Computed values

With PET-OMat-S (machine-learned potential), we obtain for tetragonal CsHg4Bi3 (P4/mmm) a K0 of 31 GPa.
With MACE-MPA-0 (machine-learned potential), we obtain for tetragonal La12AlSn3 (P4/mmm) a V/N of 31.8 Å³ per atom.
Calculations on orthorhombic Co2NiPtAl4 (Pmm2) with r2SCAN meta-GGA yield a net magnetization of 0.24 Bohr magnetons per atom.
With PBEsol+SOC, we obtain for hexagonal NpAlGa (P63/mmc) a net magnetization of 1.02 Bohr magnetons per atom.